With DFT-r2SCAN, we obtain for hexagonal PdAu (space group P-6m2) a c13 of 127.0 GPa, a c33 of 254.7 GPa, a c44 of 32.11 GPa, a Voigt-Reuss-Hill Poisson ratio ν_VRH of 0.386, a polycrystalline longitudinal sound velocity of 3.819 km s⁻¹ and a transverse sound velocity vt of the polycrystalline aggregate of 1.646 km s⁻¹.
With DFT-HSE06, we obtain for Rb2InBiI6 (space group R3) a c13 of 8.75 GPa, a c33 of 11.23 GPa, a c44 of 6.46 GPa, a Voigt-Reuss-Hill Poisson ratio ν_VRH of 0.333, a polycrystalline longitudinal sound velocity of 1.965 km s⁻¹ and a transverse sound velocity vt of the polycrystalline aggregate of 0.983 km s⁻¹.
With DFT-PBEsol, we obtain for tetragonal AlTlBeSe4 (space group I-4) a c13 of 34.21 GPa, a c33 of 61.44 GPa, a c44 of 33.05 GPa, a Voigt-Reuss-Hill Poisson ratio ν_VRH of 0.267, a polycrystalline longitudinal sound velocity of 3.625 km s⁻¹ and a transverse sound velocity vt of the polycrystalline aggregate of 2.043 km s⁻¹.
With DFT-PBEsol, we obtain for SrHOI (space group P63mc) a c13 of 16.28 GPa, a c33 of 63.57 GPa, a c44 of 7.96 GPa, a Voigt-Reuss-Hill Poisson ratio ν_VRH of 0.324, a polycrystalline longitudinal sound velocity of 3.435 km s⁻¹ and a transverse sound velocity vt of the polycrystalline aggregate of 1.754 km s⁻¹.
Calculations on tetragonal Sn2YAl (space group I4/mmm) with DFT-PBEsol yield a c13 of 41.44 GPa, a c33 of 126.0 GPa, a c44 of 40.66 GPa, an intraband plasma frequency ωp (isotropic average) of 5.628 eV, an ab-plane unscreened plasma frequency of 5.951 eV and an unscreened plasma frequency along c of 4.919 eV.
With optB88-vdW, we obtain for rhombohedral Mg4KSb3 (space group R-3m) a c13 of 12.86 GPa, a c33 of 43.51 GPa, a c44 of 18.32 GPa, a Voigt-Reuss-Hill Poisson ratio ν_VRH of 0.229, a polycrystalline longitudinal sound velocity of 4.032 km s⁻¹ and a transverse sound velocity vt of the polycrystalline aggregate of 2.389 km s⁻¹.
With DFT-PBEsol, we obtain for Mg2Zn5O7 (space group R3m) a c13 of 90.58 GPa, a c33 of 224.8 GPa, a c44 of 35.17 GPa, a Voigt-Reuss-Hill Poisson ratio ν_VRH of 0.363, a polycrystalline longitudinal sound velocity of 6.260 km s⁻¹ and a transverse sound velocity vt of the polycrystalline aggregate of 2.904 km s⁻¹.
With DFT-PBEsol, we obtain for trigonal IrLiS2 (space group P-3m1) a c13 of 38.78 GPa, a c33 of 89.05 GPa, a c44 of 31.67 GPa, a Voigt-Reuss-Hill Poisson ratio ν_VRH of 0.261, a polycrystalline longitudinal sound velocity of 4.481 km s⁻¹ and a transverse sound velocity vt of the polycrystalline aggregate of 2.548 km s⁻¹.